We ran GGA-PBEsol on CmO2 (Fm-3m) and found that its largest spin moment on one atom is 6.041 μB. We ran WC on Fe3N8 (R-3m, rhombohedral) (magnetic ordering: UUD) and found that its largest spin moment on one atom is 0.977 μB and its energy relative to the parallel start is 48.75 meV per Fe atom. We ran DFT-LDA on Ca2CrIO3 (P4/nmm, tetragonal) (lattice fixed to that of Ca2CrO3Br) and found that its largest spin moment on one atom is 2.198 μB. When cobalt chloride (CoCl2) (Fm-3m, cubic) is calculated with M08-SO (remark: not the ground state), the largest spin moment on one atom is 2.746 μB. Experimentally, CoCl2 (rhombohedral, R-3m) has an ordered moment of 3.1 μB (for Co, neutron diffraction).